Calculated properties

Hf2Ru3In (P4/mmm) by r²SCAN => ΔE_f -0.64 eV/atom
PdPtCu6 (P4/mmm) by r²SCAN => average Bader volume of Pd 15.6 Å³, average Bader volume of Pt 17.7 Å³, average Bader volume of Cu 11.0 Å³
C14H16CuN2O6 (P21/c) by r2SCAN+rVV10 => ΔE_f -0.38 eV/atom
C10H14AuF3N5O2P (P-1) by r2SCAN+rVV10 => average Bader volume of F 15.5 Å³
C7H9LiO9S (P-1) by r2SCAN+rVV10 => volume per atom 9.1 Å3/atom
ordered MgIn0.5Ga4.5 (P4/mmm) by r²SCAN => first-neighbor distance r(Ga–Ga) 2.93 angstrom, Mg–Ga nearest-neighbor distance 2.93 angstrom, In–Ga nearest-neighbor distance 2.95 angstrom
BaYSn (P4/nmm), 119Sn Mössbauer spectroscopy by r²SCAN => δ_IS (Sn, rel. to CaSnO3 or SnO2) 1.79 mm/s, quadrupole splitting ΔE_Q of Sn -0.26 mm/s, EFG V_zz (Sn) 3.16 ×10²¹ V/m², asymmetry parameter η of the Sn EFG tensor 0.00
BaNb10SiO19 (P63) by r²SCAN => calculated energy band gap 0.59 eV
LaPdBi (P63/mmc) by r2SCAN+rVV10 => interband contribution to ε_2 at 3 eV 15, interband contribution to ε_2 at 5 eV 8.3
Sr3In2(SeO3)6 (R-3c) by r²SCAN => electron effective mass 1.60 m_0
WAlGe (P3212) by r²SCAN => ΔE_f -0.08 eV/atom
MgPtZn3 (Cmcm) by r²SCAN => interband contribution to ε_2 at 0.5 eV 72, interband contribution to ε_2 at 0.75 eV 64, interband contribution to ε_2 at 1 eV 51, interband contribution to ε_2 at 1.25 eV 38, interband contribution to ε_2 at 1.5 eV 24, interband contribution to ε_2 at 2 eV 17